DFT results

Within SevenNet-0 (machine-learned potential), neutral C_{Si} in Si2GeC (space group P-4m2, No. 115) (32-atom supercell, referenced to the pure elements) (remark: doubtful: it relaxed to a cell whose proportions differ from the given one's by over 8%) is found to have a formation energy of 1.91 eV.

CuAu-ordered Ga2AsP was studied in PET-OMAD-S (machine-learned potential), where its volume equals 21.4 A^3/atom.